Formula & Space group & Case & Theory & Remark & Result & experimental value \\
\hline
Cr$_{16}$CoBeCd$_{6}$S$_{32}$ & Pmm2, No. 25 & - & r2SCAN & - & volume 19 Å³/atom & - \\
La$_{3}$Si$_{3}$Sb & Cmcm, No. 63 & - & r2SCAN & - & calculated density 5.42 g/cm³; ΔE vs. competing phases 65 meV per atom; E$_{coh}$ 4.97 eV/atom; total DOS at the Fermi energy 0.44 per eV per atom & - \\
VSr$_{5}$Sb$_{4}$ & P1, No. 1 & - & r2SCAN & the magnetic order is undecided & magnetic moment 0.0 Bohr magnetons per atom & - \\
Ti$_{3}$InN$_{5}$ & P$\bar{1}$, No. 2 & - & r2SCAN & - & formation energy from the elements -1.3 eV/atom & - \\
U$_{3}$N$_{5}$ & C2/c, No. 15 & - & r2SCAN & - & largest atomic magnetic moment 0.95 Bohr magnetons; volume magnetization μ$_{0M}$ 0.31 T; energy change from FM to the most stable non-FM ordering 6 meV per magnetic atom & - \\
TaZrN$_{3}$ & Cm, No. 8 & - & r2SCAN & - & calculated density 9.02 g/cm³; ΔE vs. competing phases 47 meV per atom; E$_{coh}$ 7.08 eV/atom & - \\
WSnCoO$_{6}$ & P2/c, No. 13 & - & r2SCAN+U+rVV10 & - & formation energy from the elements -2.0 eV/atom & - \\
Cu$_{4}$PdNiMn$_{2}$ & P4/mmm, No. 123 & - & r2SCAN & - & formation energy from the elements -0.1 eV/atom & - \\
Mo$_{2}$SiO$_{5}$ & R32, No. 155 & - & r2SCAN & - & volume 12 Å³/atom & - \\
ZrGe$_{7}$ & P2/c, No. 13 & - & r2SCAN & - & volume 21 Å³/atom & - \\
Pd$_{6}$VTe$_{2}$ & I4mm, No. 107 & - & r2SCAN & - & computed band gap 0.0 eV & - \\
PtLa$_{2}$Ge & P2$_{1}$/m, No. 11 & - & r2SCAN & - & calculated density 8.47 g/cm³; ΔE vs. competing phases 36 meV per atom; E$_{coh}$ 5.45 eV/atom; total DOS at the Fermi energy 0.31 per eV per atom & - \\
Al$_{2}$RuSi & C2/m, No. 12 & - & r2SCAN & - & magnetic moment 0.0 Bohr magnetons per atom & - \\
Mo$_{6}$CoSe$_{8}$ & R$\bar{3}$, No. 148 & double counting: fixed, bands: pbesol, kelvin: 600 & PBEsol+DMFT at 600 K with a fixed double counting & - & magnetic-ion PDOS normalized to the total DOS at the poorer DMFT gap edge (0 when the gap is absent or determined by a wide band) 0.00 % & - \\
V$_{3}$KSi$_{6}$O$_{17}$ & Cm, No. 8 & - & r2SCAN+U+rVV10 & - & bulk elastic modulus 48 GPa & - \\
Cr3Mn3In2 & P4/mmm & - & r2SCAN & - & volume 16 Å³/atom & - \\
Bi & I4/mcm & - & PBEsol & - & calculated density 11.24 g/cm³; ΔE vs. competing phases 43 meV per atom; total DOS at the Fermi energy 0.54 per eV per atom & Bi (A7, R-3m): density = 9.8 g/cm³ (293 K) \\
VMg$_{2}$O$_{3}$ & C2/m, No. 12 & - & r2SCAN+U & - & largest atomic magnetic moment 2.19 Bohr magnetons; volume magnetization μ$_{0M}$ 0.00 T; energy change from FM to the most stable non-FM ordering -202 meV per magnetic atom & - \\
IrSiTe & P2$_{1}$/c, No. 14 & non-spin-polarized & r2SCAN+rVV10 & - & computed smallest direct band-gap energy E$_{g}$,dir 1.39 eV & - \\
Ir$_{2}$AsO$_{5}$ & P2$_{1}$/c, No. 14 & - & r2SCAN+rVV10 & - & formation energy from the elements -1.0 eV/atom & - \\
In$_{2}$TeS$_{5}$ & P$\bar{1}$, No. 2 & - & r2SCAN+rVV10 & - & calculated density 4.43 g/cm³; ΔE vs. competing phases 28 meV per atom; E$_{coh}$ 3.35 eV/atom & - \\
Ni$_{3}$Ca$_{6}$NaO$_{12}$ & C2, No. 5 & - & r2SCAN+U & - & calculated density 4.19 g/cm³; ΔE vs. competing phases 22 meV per atom & - \\
RhCo$_{2}$Li & P3m1, No. 156 & - & r2SCAN & the magnetic order is undecided & largest atomic magnetic moment 2.09 Bohr magnetons; volume magnetization μ$_{0M}$ 0.92 T; Fermi-level spin polarization magnitude 35 %; energy change from FM to the most stable non-FM ordering 0.0 meV per magnetic atom & - \\
InCo$_{6}$N$_{3}$ & Cmmm, No. 65 & - & r2SCAN & the magnetic order is undecided & magnetic moment 1.1 Bohr magnetons per atom & - \\
vanadium(III) oxyfluoride & P2$_{1}$/c, No. 14 & - & r2SCAN+U & - & largest atomic magnetic moment 1.51 Bohr magnetons; volume magnetization μ$_{0M}$ 0.70 T; energy change from FM to the most stable non-FM ordering 1 meV per magnetic atom & - \\
PdNi$_{4}$ & I4/m, No. 87 & (231) surface & r2SCAN+rVV10 & - & electron work function 4.7 eV & - \\
HgPbO$_{3}$ & R$\bar{3}$, No. 148 & - & r2SCAN & - & formation energy from the elements -0.7 eV/atom & - \\
InRh$_{4}$Fe$_{3}$ & P4/mmm, No. 123 & - & r2SCAN & - & G 82 GPa; modulus of elasticity 216 GPa & - \\
InGe$_{3}$N$_{3}$ & P2$_{1}$/c, No. 14 & - & r2SCAN & - & formation energy from the elements 0.0 eV/atom & - \\
Be$_{3}$Zn$_{2}$O$_{3}$Te$_{2}$ & P321, No. 150 & - & AFQMC on cohesion (with the RPA's size correction) & - & AFQMC cohesive energy 4.48 eV/atom; correlation share of E$_{coh}$ 26 % & - \\
Cu$_{4}$GeSi$_{3}$O$_{12}$ & Pmm2, No. 25 & - & r2SCAN+U+rVV10 & - & G 31 GPa; modulus of elasticity 80 GPa & - \\
Al2Mo3N6 & P6322 & - & r2SCAN & - & magnetic moment 0.0 Bohr magnetons per atom & - \\